{"formula": "In2Ga5N4As3", "sg": "Cm", "xc": "GGA-PBEsol", "lowest zone-centre optic mode frequency (negative when imaginary) [cm^-1]": 53.63}
{"formula": "ordered TiSi₀.₅Ge₁.₅", "sg": "P3m1", "xc": "r²SCAN", "lowest zone-centre optic mode frequency (negative when imaginary) [cm^-1]": -32.74}